DFT results

HSE06 hybrid DFT run on Al4In2P5As [P3m1], neutral vacancy on the P sublattice (site 5 of 5), 48-atom simulation cell finished: computed energy of the lowest unoccupied state relative to the highest occupied state = 0.000 eV